We ran rev-vdW-DF2//r²SCAN+rVV10 on HfCp2Cl2 adsorbed on β-Si3N4(0001) with 6.0 F and 6.0 NH per nm² (coverage 0.67 per nm², intact) (remark: not checked against measurements) and found that its adsorption energy (negative if bound) is -0.59 eV.

When the C(CH2CH3)CH2CH2CH2CH2CH ring adsorbed on Mo(321) is calculated with rev-vdW-DF2 (remark: this method missed its lab check), the adsorption energy (negative if bound) is -1.92 eV and the formation energy (against CH4(g) and H2(g)) is 4.41 eV.

When O3 on amorphous HfO2 with 6.7 OH/nm² (adsorbed as the whole molecule, 0.84 per square nanometre) is calculated with RPBE-D3//r²SCAN+rVV10 (remark: not checked against measurements; the gap nearly closes, so it's sensitive to the cell and method; one small patch, and a learned potential made the glass), the adsorption energy (negative if bound) is -0.39 eV.

We ran r²SCAN+rVV10 on InEt3 adsorbed on hydroxylated β-Ga2O3(010), with 5.8 terminal OH and 5.8 bridging OH per nm² (adsorbed as the whole molecule, 0.73 per square nanometre) (remark: not checked against measurements) and found that its adsorption energy (negative if bound) is -1.33 eV.

When SiH2(NEt2)2 adsorbed on hydroxylated α-Al2O3(0001), with 15.3 bridging OH per nm² (adsorbed as the whole molecule, 0.73 per square nanometre) is calculated with ωB97M-V//r²SCAN+rVV10 (remark: not checked against measurements), the adsorption energy (negative if bound) is -0.92 eV.

We ran rev-vdW-DF2//r²SCAN+rVV10 on ZnCl2 adsorbed on fluorinated bixbyite In2O3(111), with 10.1 F per nm² (coverage 0.56 per nm², intact) (remark: not checked against measurements; one of several forms of this termination) and found that its adsorption energy (negative if bound) is -1.58 eV.

When HCOOH on the bare (110) surface of rutile TiO2 (adsorbed as the whole molecule, 0.87 per square nanometre) is calculated with rev-vdW-DF2//r²SCAN+rVV10 (remark: depends on the slab's thickness; at best metastable, as a reacted form is lower in r2SCAN+rVV10), the adsorption energy (negative if bound) is -1.26 eV.

We ran CCSD(T)-corrected RPA+rSE//r²SCAN+rVV10 on AlMe3 adsorbed on α-quartz SiO2(10-10) with 7.6 vicinal silanols per nm² (adsorbed as the whole molecule, 0.76 per square nanometre) (remark: not checked against measurements; counts from the monomer, though the vapour can be largely dimers) and found that its adsorption energy (negative if bound) is -1.04 eV.

We ran rev-vdW-DF2//r²SCAN+rVV10 on iPrOH adsorbed on bare Ge(100), with buckled dimers (p(2×2)) (coverage 0.78 per nm², intact) (remark: the same calculation in r2SCAN+rVV10 missed its lab check) and found that its adsorption energy (negative if bound) is -0.83 eV.

We ran r²SCAN+rVV10//rev-vdW-DF2 on CH3CH(CH3)CH2CH(CH3)CH3 on Ru(0001) (remark: the same calculation in rev-vdW-DF2 missed its lab check) and found that its adsorption energy (negative if bound) is -0.98 eV and its formation energy (against CH4(g) and H2(g)) is 3.27 eV.

We ran optB88-vdW//rev-vdW-DF2 on CH3 adsorbed on Ir(111) (remark: the same calculation in rev-vdW-DF2 missed its lab check) and found that its adsorption energy (negative if bound) is -2.19 eV and its formation energy (against CH4(g) and H2(g)) is 0.22 eV.

We ran vdW-DF2 on SiMe2(NMe2)2 adsorbed on bare NiAl(110) (adsorbed as the whole molecule, 1.08 per square nanometre) (remark: the same calculation in r2SCAN+rVV10 missed its lab check) and found that its adsorption energy (negative if bound) is -0.58 eV.